DFT results

| formula | symmetry | system | method | remark | surface energy [J m⁻²] |
|---|---|---|---|---|---|
| Zn25Be2S26(100) slab | Imm2 | - | DFT (r2SCAN) | - | 0.51 |
| Rh2Si3Te3(10-11) slab | R-3 | - | r2SCAN+rVV10 | may be polar | 1.00 |
| VNi12CuZn2(101) slab | P4/mmm | - | DFT (r2SCAN) | - | 2.11 |
| Ti3MoN4 | Pm-3m | (100) surface | DFT (r2SCAN) | - | 1.34 |
| Ag2CdSn3Se2S6(12-32) slab | R-3m | - | r2SCAN+rVV10 | - | 0.61 |
| Hf5Sn3(10-10) slab | P63/mcm | - | DFT (r2SCAN) | - | 1.58 |
| Ge3TeSe2 | Pnma | (013) surface | DFT (r2SCAN) | - | 0.20 |
| In4SnBi4 | I4/m | (301) surface | r2SCAN+rVV10 | - | 0.34 |
| Ac3AlN | Pm-3m | (221) surface | DFT (r2SCAN) | - | 0.86 |
| Co7Ni2(10-10) slab | P-31m | - | DFT (r2SCAN) | - | 2.59 |
| BaLaAlO4(011) slab | P212121 | - | DFT (r2SCAN) | - | 1.06 |
| ZrNi4As2 | P42/mnm | (221) surface, no spin | DFT-LDA | - | 1.84 |
| BaSb2O6(0001) slab | P-31m | - | DFT (r2SCAN) | - | 0.84 |
| VW | Imma | (001) surface | DFT (r2SCAN) | - | 3.18 |
| IrPt3Si2(021) slab | Pmn21 | - | DFT (r2SCAN) | - | 1.88 |
| TiAl3-type TaPd3(112) slab | - | - | DFT (r2SCAN) | - | 2.02 |